formula, symmetry, system, functional, remark, result
a free-standing (-101) film of 8 cation layers cut from monoclinic (P21/c) Hf0.5Zr0.5O2, -, "Hf and Zr in alternate planes, with 3 NH3 taken up on each face per 35 Å² cell", LDA on r²SCAN+rVV10 geometries, not checked against measurements; some molecules are loosely bound and turn easily; sensitive to the arrangement of H, magnitude of the difference between its faces' vacuum levels 0.00 eV
H-covered Si(001)-2×1, -, "loss peak (mostly the Si-H stretch of SiH bonded to three Si) in the infrared difference spectrum (after less before, reacting groups only, field normal to the surface, 20 cm-1 line width) of the step BH3(g) + H* → BH2* + H2(g) (at a surface Si atom), 2.4 nm² cell", r²SCAN+rVV10, "not checked against measurements; this method's intensities are noisy on Si and Ge, and weak ones by twofold or more; the product may have lower forms", "infrared intensity lost (per cell, as that of one line of the same height) 34 km/mol"
Si–C bond scission by water in the low-k SiOCH cluster model SiF3–CH3 under aqueous conditions, -, "2 additional explicit water molecules, pure water, associative pathway, not the lowest one found", ωB97M-V/SMD//B3LYP-D4, this method missed its lab check, Gibbs energy barrier at 25 °C (largest rise from the reactants or any minimum reached first) 162.1 kJ/mol
yttrium-doped wurtzite Al0.67Sc0.33N (16.7% of cation sites), -, "(0001) film, in-plane biaxial strain -3%, a single quasi-random Al24Sc16Y8N48 configuration", r2SCAN, not checked against measurements, lattice constant a 3.302 Å; lattice constant c 5.247 Å
the gas-phase dissociation V(OiPr) → V + OiPr, -, -, CCSD(T)//ωB97X-D3(BJ), not checked against measurements; a ground state's spin is unsure, bond dissociation energy at 0 K 4.00 eV
two-atom system of uncharged C and Mg in free space, -, energetically lowest electronic state obtained, scalar-relativistic r²SCAN, -, energy of the next electron configuration found above the lowest (0.25 Å apart) 0.32 eV; energy of the next electron configuration found above the lowest (0.3 Å apart) 0.33 eV; energy of the next electron configuration found above the lowest (0.35 Å apart) 0.23 eV; energy of the next electron configuration found above the lowest (0.4 Å apart) 0.02 eV; energy of the next electron configuration found above the lowest (0.45 Å apart) 0.46 eV; energy of the next electron configuration found above the lowest (0.7 Å apart) 0.31 eV
gas-phase dissociative electron attachment e⁻ + Ru(EtCp)Et → RuEt + EtCp⁻, -, -, r²SCAN-D4//ωB97X-D3(BJ), "not checked against measurements; a species has a lower, rearranged form", thermochemical threshold energy at 0 K 2.54 eV
H2S on the bare surface of amorphous HfO2, -, "coverage 0.84 per nm², reacted: split into SH (on Hf) and H (on O), 1 S-H bond opened", HSE06-D3//r²SCAN+rVV10, "not checked against measurements; one small patch, and a learned potential made the glass; other products may be lower", reactive adsorption energy from the gas (negative if exothermic) -2.24 eV
monoclinic IGZO, P2/m, "Sb atom occupying a Ga lattice site (SbGa), ordered-cation model, N↑ − N↓ equivalent to 0 μB at q = +2 and 1 μB at q = +1", HISS, one charge is never the lowest (negative U); such values missed their lab check, "relaxation energy (charge +2, from the geometry of charge +1) 1.62 eV; Huang Rhys factor (charge +2, from the geometry of charge +1) 48; effective phonon energy (charge +2, along the +2/+1 configuration coordinate) 30 meV; effective phonon energy (charge +1, along the +2/+1 configuration coordinate) 27 meV; emission width at 0 K (hole capture at charge +1) 0.57 eV"
(2×2)-O_hcp/Ru(0001) at θ_O = 0.25, -, "surface O atom (bonded to 3 Ru, and to Si of the adsorbate; 0.4 Å above the adsorbate-free surface's top heavy atom) beside the adsorbed product of the step SiMe3(NMe2) → SiMe3* + NMe2*, areal coverage of 0.99 per square nanometer", PBEsol ΔSCF on r²SCAN+rVV10 geometries, "its lab check passed, but had no case like this; the product may have lower forms", "core-level O 1s binding energy (from the Fermi level, calibrated to one measured line) 531.00 eV"
cubic copper, Fm-3m, "W_Cu at the 60° 1/2⟨110⟩ dislocation, slip vector 1/2⟨110⟩ on (111), line sense along ⟨110⟩, one defect per 7.6 Å of dislocation length", RPBE on PBEsol geometries, the same calculation in r2SCAN missed its lab check, binding energy to the dislocation (positive if they attract) 0.07 eV
reaction Mo(PhMe)2* + O* → Mo(cyclo[C(CH2)CHCHCHCHCH])(PhMe)* + OH* on Mo(110), -, -, harmonic transition-state theory on optB88-vdW//rev-vdW-DF2, the same calculation in rev-vdW-DF2 missed its lab check on barriers, "log10 of the forward rate constant in s⁻¹ (200 °C, per site at unit coverages) -0.3; log10 of the forward rate constant in s⁻¹ (300 °C, per site at unit coverages) 1.9; log10 of the forward rate constant in s⁻¹ (400 °C, per site at unit coverages) 3.5; log10 of the backward rate constant in s⁻¹ (300 °C, per site at unit coverages) -16.0"
SiH4 adsorbed on bare anatase TiO2(001), -, "coverage 0.78 per nm², intact", r²SCAN+rVV10, "the real surface's reconstruction is left out; at best metastable, as a reacted form is lower in r2SCAN+rVV10", net Bader charge on the adsorbate 0.28 e; vacuum level shift on adsorption 0.22 eV
SiF4 on unpassivated C54-TiSi2(001), -, "undissociated, 0.64 molecules/nm²", r²SCAN+rVV10, "the thin slab distorts; the surface is metastable, as it has a lower form; a bond of the surface opens", deformation energy of the surface 0.41 eV; deformation energy of the adsorbate 4.03 eV; interaction energy of the deformed adsorbate and surface -5.85 eV; nonlocal dispersion term of the adsorption energy -0.26 eV; zero-point energy change on adsorption -0.02 eV; highest harmonic wavenumber of the adsorbate 933 cm-1
gaseous Fe(C4H6)(CO)3, -, name: (butadiene)tricarbonyliron, binary-encounter-Bethe (BEB) theory on Hartree-Fock orbitals with an ωB97M-V threshold, not checked against measurements; Hartree-Fock's electronic state may differ from DFT's, peak total electron-impact ionization cross section 19.1 Å²; electron energy at the peak of the ionization cross section 92 eV
TiN, Fm-3m, "kink in the step along [010] on the (100) surface, unreconstructed, from the vicinal (21 -1 5) surface with kinks 10.5 Å apart and terraces 8.8 Å wide, the sort of kink that has 0.5 fewer N atoms than the crystal and its terraces would have, mean over the N atoms with 5 neighbours within 2.53 Å", PBEsol, -, outward displacement from the bulk site (normal to the vicinal surface) 0.04 Å; mean change in its bond lengths from the bulk -0.5 %